Calculations on the (0001) surface of ZrI2 (R-3m) with r²SCAN+rVV10 yield an ionization potential of 3.59 eV.
With r²SCAN, we obtain for WO₃(101̄0) (P31m) an ionization potential of 8.59 eV.
With r²SCAN+rVV10, we obtain for Ba₂AuP(100) (I4₁/amd) an ionization potential of 3.18 eV.
With r²SCAN, we obtain for Pb₃MoO₆(110) (Cmc2₁) an ionization potential of 5.66 eV.